## Zn2Sn2AsP3 (C2)
DFT (r2SCAN) results
DOS effective mass m_d* of the conduction band: 0.083 m_0
conduction band effective density of states N_c at room temperature: 6e+17 cm^-3
energy of the next conduction band above the lowest one: 0.49 eV
hole eff. mass: 0.41 m_0
hole density-of-states effective mass: 0.79 m_0
effective valence band density of states (300 K): 1.8e+19 cm^-3

## K2Bi2US6 (C2/m)
r²SCAN+rVV10 results
DOS effective mass m_d* of the conduction band: 11 m_0
conduction band effective density of states N_c at room temperature: 8.7e+20 cm^-3
energy offset of the next same-spin conduction band: 0.00 eV
hole eff. mass: 16 m_0
hole density-of-states effective mass: 8.9 m_0
effective valence band density of states (300 K): 6.7e+20 cm^-3

## BaSrH3Br (P3m1)
DFT (r2SCAN) results
DOS effective mass m_d* of the conduction band: 1.3 m_0
conduction band effective density of states N_c at room temperature: 3.9e+19 cm^-3
energy of the next conduction band above the lowest one: 0.75 eV
hole eff. mass: 0.45 m_0
hole density-of-states effective mass: 0.85 m_0
effective valence band density of states (300 K): 2e+19 cm^-3

## BaCdAsF (P4/nmm)
DFT (r2SCAN) results
DOS effective mass m_d* of the conduction band: 0.37 m_0
conduction band effective density of states N_c at room temperature: 5.7e+18 cm^-3
energy of the next conduction band above the lowest one: 0.32 eV
hole eff. mass: 0.56 m_0
hole density-of-states effective mass: 2.6 m_0
effective valence band density of states (300 K): 1.1e+20 cm^-3

## C7H11ClN2OS (C2)
r²SCAN+rVV10 results
DOS effective mass m_d* of the conduction band: 14 m_0
conduction band effective density of states N_c at room temperature: 1.3e+21 cm^-3
energy of the next conduction band above the lowest one: 0.18 eV
hole eff. mass: 16 m_0
hole density-of-states effective mass: 9.7 m_0
effective valence band density of states (300 K): 7.5e+20 cm^-3

## GaPaMoO6 (P4_2nm)
DFT (r2SCAN) results
DOS effective mass m_d* of the conduction band: 18 m_0
conduction band effective density of states N_c at room temperature: 1.9e+21 cm^-3
energy of the next conduction band above the lowest one: 0.00 eV
hole eff. mass: 2.7 m_0
hole density-of-states effective mass: 2.6 m_0
effective valence band density of states (300 K): 1e+20 cm^-3

## Y2ZrSe5 (Pnma)
DFT (r2SCAN) results
DOS effective mass m_d* of the conduction band: 0.95 m_0
conduction band effective density of states N_c at room temperature: 2.3e+19 cm^-3
energy of the next conduction band above the lowest one: 0.17 eV
hole eff. mass: 0.62 m_0
hole density-of-states effective mass: 0.60 m_0
effective valence band density of states (300 K): 1.2e+19 cm^-3

## C13H20O7 (P2_1)
r²SCAN+rVV10 results
DOS effective mass m_d* of the conduction band: 9.1 m_0
conduction band effective density of states N_c at room temperature: 6.9e+20 cm^-3
energy of the next conduction band above the lowest one: 0.00 eV
hole eff. mass: 33 m_0
hole density-of-states effective mass: 15 m_0
effective valence band density of states (300 K): 1.5e+21 cm^-3

## In2GaAlSe6 (C2/c)
r²SCAN+rVV10 results
DOS effective mass m_d* of the conduction band: 0.30 m_0
conduction band effective density of states N_c at room temperature: 4e+18 cm^-3
energy of the next conduction band above the lowest one: 0.00 eV
hole eff. mass: 1.4 m_0
hole density-of-states effective mass: 2.0 m_0
effective valence band density of states (300 K): 7.2e+19 cm^-3

## C5H9ClN6O2 (P2_1)
r²SCAN+rVV10 results
DOS effective mass m_d* of the conduction band: 6.7 m_0
conduction band effective density of states N_c at room temperature: 4.3e+20 cm^-3
energy of the next conduction band above the lowest one: 0.00 eV
hole eff. mass: 3.4 m_0
hole density-of-states effective mass: 5.6 m_0
effective valence band density of states (300 K): 3.3e+20 cm^-3

## C19H16BrP (P2_1)
r²SCAN+rVV10 results
DOS effective mass m_d* of the conduction band: 3.3 m_0
conduction band effective density of states N_c at room temperature: 1.5e+20 cm^-3
energy of the next conduction band above the lowest one: 0.01 eV
hole eff. mass: 3.0 m_0
hole density-of-states effective mass: 3.6 m_0
effective valence band density of states (300 K): 1.7e+20 cm^-3

## ordered In0.5Al0.5Sb (P-4m2)
r²SCAN+rVV10 results
DOS effective mass m_d* of the conduction band: 0.28 m_0
conduction band effective density of states N_c at room temperature: 3.7e+18 cm^-3
energy of the next conduction band above the lowest one: 0.30 eV
hole eff. mass: 0.31 m_0
hole density-of-states effective mass: 0.72 m_0
effective valence band density of states (300 K): 1.5e+19 cm^-3

## CsCrW2O8 (P-3m1)
r²SCAN+U results
DOS effective mass m_d* of the conduction band: 4.6 m_0
conduction band effective density of states N_c at room temperature: 2.4e+20 cm^-3
energy offset of the next same-spin conduction band: 0.00 eV
hole eff. mass: 4.9 m_0
hole density-of-states effective mass: 9.3 m_0
effective valence band density of states (300 K): 7.1e+20 cm^-3

## KMo(BO3)2 (R-3)
r²SCAN+U results
DOS effective mass m_d* of the conduction band: 3.4 m_0
conduction band effective density of states N_c at room temperature: 1.6e+20 cm^-3
energy offset of the next same-spin conduction band: 0.13 eV
hole eff. mass: 3.3 m_0
hole density-of-states effective mass: 4.9 m_0
effective valence band density of states (300 K): 2.7e+20 cm^-3

## C14H20O5 (P2_1)
r²SCAN+rVV10 results
DOS effective mass m_d* of the conduction band: 5.1 m_0
conduction band effective density of states N_c at room temperature: 2.9e+20 cm^-3
energy of the next conduction band above the lowest one: 0.32 eV
hole eff. mass: 36 m_0
hole density-of-states effective mass: 18 m_0
effective valence band density of states (300 K): 2e+21 cm^-3

## AcMoO3 (Imma)
r²SCAN+U results
DOS effective mass m_d* of the conduction band: 0.69 m_0
conduction band effective density of states N_c at room temperature: 1.4e+19 cm^-3
energy offset of the next same-spin conduction band: 0.36 eV
hole eff. mass: 4.0 m_0
hole density-of-states effective mass: 13 m_0
effective valence band density of states (300 K): 1.2e+21 cm^-3

## AgMg2InS4 (I-42m)
DFT (r2SCAN) results
DOS effective mass m_d* of the conduction band: 0.25 m_0
conduction band effective density of states N_c at room temperature: 3.1e+18 cm^-3
energy of the next conduction band above the lowest one: 1.48 eV
hole eff. mass: 1.5 m_0
hole density-of-states effective mass: 3.8 m_0
effective valence band density of states (300 K): 1.9e+20 cm^-3

## FrCr5Se8 (C2/m)
DFT (r2SCAN) results
DOS effective mass m_d* of the conduction band: 1.7 m_0
conduction band effective density of states N_c at room temperature: 5.5e+19 cm^-3
energy offset of the next same-spin conduction band: 0.20 eV
energy offset to the CBM of the other spin channel: 0.82 eV
hole eff. mass: 1.6 m_0
hole density-of-states effective mass: 2.4 m_0

## Zn2In2S5 (P6_3mc)
r²SCAN+rVV10 results
DOS effective mass m_d* of the conduction band: 0.17 m_0
conduction band effective density of states N_c at room temperature: 1.8e+18 cm^-3
energy of the next conduction band above the lowest one: 0.20 eV
hole eff. mass: 0.88 m_0
hole density-of-states effective mass: 2.2 m_0
effective valence band density of states (300 K): 8.1e+19 cm^-3

## Fr3Hg2F7 (I4/mmm)
DFT (r2SCAN) results
DOS effective mass m_d* of the conduction band: 0.47 m_0
conduction band effective density of states N_c at room temperature: 8e+18 cm^-3
energy of the next conduction band above the lowest one: 1.30 eV
hole eff. mass: 1.6 m_0
hole density-of-states effective mass: 6.6 m_0
effective valence band density of states (300 K): 4.3e+20 cm^-3

## TlBS2 (R-3m)
DFT (r2SCAN) results
DOS effective mass m_d* of the conduction band: 1.9 m_0
conduction band effective density of states N_c at room temperature: 6.8e+19 cm^-3
energy of the next conduction band above the lowest one: 0.40 eV
hole eff. mass: 2.4 m_0
hole density-of-states effective mass: 6.8 m_0
effective valence band density of states (300 K): 4.4e+20 cm^-3

## C12H16FeN6O2S2 (P-1)
r²SCAN+rVV10 results
DOS effective mass m_d* of the conduction band: 4.5 m_0
conduction band effective density of states N_c at room temperature: 2.4e+20 cm^-3
energy of the next conduction band above the lowest one: 0.59 eV
hole density-of-states effective mass: 19 m_0
effective valence band density of states (300 K): 2.1e+21 cm^-3
energy separation between the two highest valence bands: 0.12 eV

## FrWF6 (C2/c)
r²SCAN+U results
DOS effective mass m_d* of the conduction band: 20 m_0
conduction band effective density of states N_c at room temperature: 2.2e+21 cm^-3
energy offset of the next same-spin conduction band: 0.00 eV
energy offset to the CBM of the other spin channel: 0.47 eV
hole density-of-states effective mass: 18 m_0
effective valence band density of states (300 K): 1.9e+21 cm^-3

## Bi3ZrNbO9 (P21)
DFT (r2SCAN) results
DOS effective mass m_d* of the conduction band: 0.71 m_0
conduction band effective density of states N_c at room temperature: 1.5e+19 cm^-3
energy of the next conduction band above the lowest one: 0.02 eV
hole eff. mass: 3.7 m_0
hole density-of-states effective mass: 5.8 m_0
effective valence band density of states (300 K): 3.5e+20 cm^-3

## Pb4EuSb3O13 (Cm)
DFT (r2SCAN) results
DOS effective mass m_d* of the conduction band: 15 m_0
conduction band effective density of states N_c at room temperature: 1.4e+21 cm^-3
energy offset of the next same-spin conduction band: 0.82 eV
energy offset to the CBM of the other spin channel: 0.81 eV
hole eff. mass: 4.4 m_0
hole density-of-states effective mass: 4.1 m_0

## MgCd7Te8 (F-43m)
r²SCAN+rVV10 results
DOS effective mass m_d* of the conduction band: 0.11 m_0
conduction band effective density of states N_c at room temperature: 9e+17 cm^-3
energy of the next conduction band above the lowest one: 0.80 eV
hole eff. mass: 0.62 m_0
hole density-of-states effective mass: 1.8 m_0
effective valence band density of states (300 K): 6.2e+19 cm^-3

## MgSb4Se7 (C2/m)
r²SCAN+rVV10 results
DOS effective mass m_d* of the conduction band: 0.18 m_0
conduction band effective density of states N_c at room temperature: 1.9e+18 cm^-3
energy of the next conduction band above the lowest one: 0.32 eV
hole eff. mass: 0.46 m_0
hole density-of-states effective mass: 0.61 m_0
effective valence band density of states (300 K): 1.2e+19 cm^-3

## Cs4Hg2PbSn (Amm2)
DFT (r2SCAN) results
DOS effective mass m_d* of the conduction band: 0.84 m_0
conduction band effective density of states N_c at room temperature: 1.9e+19 cm^-3
energy of the next conduction band above the lowest one: 0.29 eV
hole eff. mass: 1.2 m_0
hole density-of-states effective mass: 1.3 m_0
effective valence band density of states (300 K): 3.7e+19 cm^-3

## NbRhCuGa (F-43m)
DFT (r2SCAN) results
DOS effective mass m_d* of the conduction band: 2.2 m_0
conduction band effective density of states N_c at room temperature: 8.4e+19 cm^-3
energy of the next conduction band above the lowest one: 0.28 eV
hole eff. mass: 1.2 m_0
hole density-of-states effective mass: 8.3 m_0
effective valence band density of states (300 K): 6e+20 cm^-3

## LiBaPO4 (P6_3)
DFT (r2SCAN) results
DOS effective mass m_d* of the conduction band: 0.58 m_0
conduction band effective density of states N_c at room temperature: 1.1e+19 cm^-3
energy of the next conduction band above the lowest one: 1.01 eV
hole eff. mass: 7.3 m_0
hole density-of-states effective mass: 16 m_0
effective valence band density of states (300 K): 1.6e+21 cm^-3

## CsKNpO4 (I4mm)
DFT (r2SCAN) results
DOS effective mass m_d* of the conduction band: 7.3 m_0
conduction band effective density of states N_c at room temperature: 4.9e+20 cm^-3
energy offset of the next same-spin conduction band: 0.00 eV
hole density-of-states effective mass: 41 m_0
effective valence band density of states (300 K): 6.6e+21 cm^-3
VB1–VB2 splitting in the spin channel of the VBM: 0.40 eV

## CsMgTiBr6 (C2)
r²SCAN+U+rVV10 results
DOS effective mass m_d* of the conduction band: 7.9 m_0
conduction band effective density of states N_c at room temperature: 5.6e+20 cm^-3
energy offset of the next same-spin conduction band: 0.05 eV
energy offset to the CBM of the other spin channel: 0.67 eV
hole eff. mass: 8.1 m_0
hole density-of-states effective mass: 7.2 m_0